Computed values

| Formula | Case | Theory | Remark | Result |
|---|---|---|---|---|
| clean Si(001)-2×1, with its top layer of P | neutral Sn atom on Si's site, 2.36 nm² cell | r2SCAN+rVV10 | this method missed its lab check; includes a rearrangement of the surface | segregation energy from the ninth atomic layer to the third atomic layer (under a dimer row) (negative if favourable) 0.40 eV |
| clean Ge(001)-2x1 | neutral Sn atom on Ge's site, 1.28 nm² cell | r2SCAN+rVV10 | this method missed its lab check; includes a rearrangement of the surface | segregation energy from the ninth to the third atomic layer (under a dimer row), negative if favourable -0.13 eV |
| clean Si(001)-2x1 | neutral Al atom on Si's site, 2.36 nm² cell | HSE06-D3(BJ)//r2SCAN+rVV10 | r2SCAN+rVV10 missed its lab check; includes a rearrangement of the surface; its electronic state is in doubt; may include the trapping of the dopant's carrier | segregation energy from the ninth to the third atomic layer (under a dimer row), negative if favourable -0.94 eV; fourth-layer segregation energy under a dimer row, referenced to the ninth layer, negative if favourable -0.40 eV |